Computed values

revM06 gives C18H4F4N4S4 (P-1) a computed energy band gap of 3.4 eV.
RS-DDH predicts that tetragonal AgGaS2 (+1.6% biaxial strain in the (110) plane) has a computed energy band gap of 2.1 eV. Experiment gives unstrained AgGaS2 (chalcopyrite, I-42d) a band gap of 2.63 eV (direct).